DFT results

Task: estimate the PBEsol result for In7GaAs6Sb2 (space group Pm) (+1.6% biaxial strain in the (100) plane, other dimensions held).
Answer: mean nearest-neighbour distance 2.644 Å, min. As–1NN distance 2.486 Å and maximum first-shell As–neighbour separation r_max 2.703 Å

Q: What does PW91 give for the hafnium zirconium titanium nitride HfZrTiN3 (space group P3m1) (-1.5% (0001) biaxial strain)?
A: The average DOS within approximately ±0.2 eV of the Fermi level is 0.345 states/eV per atom.